β-Y2Si2O7 [C2/m], +1% uniaxial strain along [001]
functional: PET-OMat-S (machine-learned potential)
strain-induced change in total energy: 0.476 meV/atom
uniaxial stress (tension positive): 1.177 GPa

copper nickel gallium selenide CuNi4GaSe8 [F-43m, No. 216], (110)-plane biaxial strain: +0.75%
functional: GGA-PBEsol
cell volume per atom: 18.4 Å^3/atom

scandium indium gallium oxide ScInGa2O6 [P3m1, No. 156]
functional: SevenNet-0 (machine-learned potential)
lowest zone-centre optic mode frequency (negative when imaginary): 70.80 cm⁻¹

cubic perovskite CdCsF3 [Pm-3m, No. 221]
functional: PET-MAD-S 1.6 (machine-learned potential)
speed of sound (longitudinal, polycrystalline): 4.174 km s⁻¹
aggregate shear-wave velocity VS: 2.183 km s⁻¹
ΘD (elastic): 277.9 K
expt.: longitudinal speed of sound = 4.226 km/s (perovskite (cubic), 298 K, Hill average from single-crystal constants, ultrasonic pulse), Debye temperature = 284.2 K (perovskite (cubic), 298 K, from elastic constants, from room-temperature elastic constants, Hill average)